Simulation summary

Crystal & Space group & System & Method & Remark & Result \\
\hline
ScZrRuRh & P4mm & - & GGA-PBEsol & - & E$_{f}$ -0.79 eV atom⁻¹ \\
Sb$_{2}$ScAlO$_{6}$ & R3m & - & HLE17 & - & m$_{e}$* 0.66 m0 \\
Li$_{5}$AgCu$_{4}$ & Cmmm & -0.75% uniaxial strain along [100] & HSE12 & - & DOS near E$_{F}$ (about ±0.2 eV) 0.249 states/eV per atom; E$_{strain}$ 0.168 meV atom⁻¹; uniaxial stress σ (positive in tension) -0.530 GPa \\
Ni2GaAl & Fm-3m & - & GGA-PBEsol & - & average volume per atom 11.8 A^3/atom \\
In$_{4}$GaAsSb$_{4}$ & Imm2 & -1.2% biaxial strain in the (001) plane & HSE & - & theoretical direct band gap 0.210 eV \\
TiFe2Sn & Fm-3m & on the lattice of TiRu2Sn & r²SCAN & doubtful & softest optical mode frequency at q = 0 (negative if unstable) -25.94 cm⁻¹ \\
Ru$_{2}$NiAl$_{3}$ & P$\bar{3}$m1 & +4.5% biaxial strain in the (0001) plane, other dimensions held & HSE & - & softest optical mode frequency at q = 0 (negative if unstable) 163.6 cm⁻¹ \\
BaCaAu$_{2}$Zn$_{2}$ & P$\bar{3}$m1 & - & HSE & - & average volume per atom 25.3 A^3/atom \\